According to HSE06 hybrid DFT, a substitutional Lu impurity at the Y site in YFeC (P42/mmc) (1 out of 8) has a DOS within ~0.4 eV of E_F of 0.283 states/eV per atom, a near-E_F spin polarization of 16.16 %, a net spin magnetic moment per cell of 22.06 μ_B and a largest atomic spin magnetic moment of 2.696 μ_B. At the HSE06 hybrid DFT level, the (11-20) surface of BaRhTeO6 (P312) (10.5 Å film) (remark: doubtful: a missing or small moment may come from starting with too little spin, or none) shows a magnetization M of 0.0 μ_B/atom. At the N12 level, a neutral Ta-on-Co antisite (site 2 of 2) in TaCo6Al (P-6m2) (pure-element reservoirs, 24-atom supercell) (remark: doubtful: it includes the strain energy of another functional's geometry) shows a formation enthalpy of -0.1 eV. At the MS-B86bl level, the (100) surface of YPt2In (P21/m) (10.5 Å film) (remark: doubtful) shows a DOS within ~0.2 eV of E_F of 0.495 states/eV per atom. According to HSE06 hybrid DFT, the (100) surface plane of Zr4IrGa (I422) (9.9 Å slab) (remark: doubtful: it includes the strain energy of another functional's geometry) has a surface energy γ of 2.0 J m⁻². At the DFT-LDA level, a (010) film of Al2Si2O7 (about 12 Å thick (on the ordered crystal's own axes), with In for the outermost Al) shows an ionisation energy of 6.5 eV. At the HSE06 hybrid DFT level, the (11-20) surface plane of InAlPSb (R3m) (6.3 Å slab) shows an ionisation energy of 5.4 eV. According to DFT (PBEsol), Y substituting for Mg in orthorhombic MgSiN2 (Pna21) (1 in 8) (remark: doubtful: differences from other cells or methods may come from unequal k-meshes, smearings or other settings) has a largest atomic spin magnetic moment of 0.192 μ_B.